Simulation summary

## non-crystalline InGaZnO4 formed by cooling at 3 kelvin per picosecond, O atom (bonded to 1 In, 2 Ga and 1 Zn; 2.78 Å from the defect) at an O vacancy holding one H (charge -1; as H on metal; the missing O was bonded to 2 Ga and 1 Zn; nearest metals Ga at 1.6 Å, Zn at 1.7 Å, Ga at 2.1 Å, Ga at 3.1 Å and Zn at 3.5 Å)
r2SCAN results
remark: not checked against measurements; a learned potential made the glass; it may ionize in a larger cell; metals trap two of the electrons, and in HSE06 such forms are almost never as stable as charge +1; without the cell's charged background, about 0.2 eV higher per unit of positive charge; with the core hole its sign may differ
initial-state O 1s binding-energy shift (relative to its element's mean in the defect-free film): -0.08 eV
initial-state O 1s binding-energy shift (relative to the same atom without the defect): -0.07 eV

## amorphous Ga-Zn-O with Ga:Zn = 1:1, O atom (bonded to 2 Ga and 1 Zn; 3.11 Å from the defect) at interstitial H (charge +1; as a hydroxyl; nearest metals Ga at 2.3 Å, Zn at 2.3 Å, Ga at 2.4 Å, Ga at 2.6 Å and Zn at 2.8 Å)
r2SCAN results
remark: not checked against measurements; a learned potential made the glass; without the cell's charged background, about 0.2 eV higher per unit of positive charge; with the core hole its sign may differ
initial-state O 1s binding-energy shift (relative to its element's mean in the defect-free film): 0.08 eV
initial-state O 1s binding-energy shift (relative to the same atom without the defect): 0.12 eV